formula & system & theory & remark & initial-state In 1s core-level binding energy shift relative to the In average in the defect-free film [eV] & initial-state chemical shift of the In 1s XPS binding energy from the same atom's defect-free value [eV] \\
\hline
amorphous InGaZnO4 of low density (5.53 g/cm³) & In atom (bonded to 6 O; 3.79 Å from the defect) at an O vacancy (charge 0; the missing O was bonded to 1 In, 1 Ga and 1 Zn; nearest metals Zn at 2.2 Å, In at 2.2 Å, Ga at 2.6 Å, Zn at 3.2 Å and Zn at 3.3 Å) & DFT-r2SCAN & not checked against measurements; a learned potential made the glass; it may ionize in a larger cell; with the core hole its sign may differ & -0.47 & -0.25 \\